Simulation summary

With DFT-PBEsol, we obtain for a copper-on-iron substitution (Cu_{Fe}) (site 3 of 4) in Fe7Co4Ni3 in P4/mmm, no. 123 (14.3% Cu doping) a density of states within about 0.4 eV of the Fermi energy of 0.919 states/eV per atom, a spin polarization near the Fermi level of -61.64 %, a net μ_spin per cell of 25.09 Bohr magnetons and a maximum local spin moment of 2.760 Bohr magnetons.
With DFT-PBE, we obtain for CrMnTe2 in P-3m1, no. 164 a net magnetic moment μ of 1.90 μ_B/atom.